| Formula | Symmetry | System | Method | Remark | Result | measured |
|---|---|---|---|---|---|---|
| ZrSSe | - | neutral Zr vacancy (next to 2 S and 4 Se) in a sheet, supercell size: 36 atoms | DFT (PBEsol) | - | ionization potential 5.99 eV | - |
| Ga2PSb | P3m1 | Te substituting for Sb, 1 in 9 | PBE+D3 | doubtful | density of states within about 0.4 eV of the Fermi level 0.122 states/eV per atom | - |
| ferroelectric lithium tantalate | - | neutral O vacancy, supercell size: 40 atoms | HSE06@PBE | - | computed widest gap near the Fermi level 3.925 eV; computed gap between filled and empty levels 1.443 eV | undoped LiTaO3 (R3c): band gap = 4.6 eV |
| wurtzite indium nitride | P63mc | (10-10) slab, 12.3 Å thick layer | r2SCAN meta-GGA | - | surface energy 1.44 J/m² | - |